r²SCAN predicts that Al1 Nb1 (space group Cmmm, no. 65) has a ρ of 5.965 g/cc, a mean nearest-neighbour distance of 2.783 Å, an a of 4.029 Å, a unit-cell edge length b of 12.95 Å and a c-axis lattice parameter of 3.839 Å.
When Ge3N4 (P63/m) is measured, a = 8.028, c = 3.077 Å (β). When Ge3N4 (phase not stated) is measured, the density is 5.25 g/cm³ (300 K). GGA-PBEsol gives β-germanium(IV) nitride a ρ of 5.248 g/cc, a mean nearest-neighbour distance of 1.837 Å, an a of 8.056 Å, a c-axis lattice parameter of 3.084 Å and an average Ge-site bond length (4 nearest neighbors) of 1.841 Å.
GGA-PBEsol gives ordered BaZr0.5Ti0.5O3 (space group P4/mmm, no. 123) a ρ of 6.223 g/cc, a mean nearest-neighbour distance of 2.168 Å, an a of 4.094 Å, a c-axis lattice parameter of 8.117 Å and an average Ba-site bond length (12 nearest neighbors) of 2.887 Å.
When Lu (P63/mmc) is measured, the density is 9.85 g/cm³ (hcp, 293 K) and a = 3.505 Å (hcp). GGA-PBE predicts that hexagonal close-packed lutecium has a ρ of 9.951 g/cc, a mean nearest-neighbour distance of 3.404 Å, an a of 3.511 Å, a c-axis lattice parameter of 5.470 Å and an average Lu-site bond length (12 nearest neighbors) of 3.458 Å.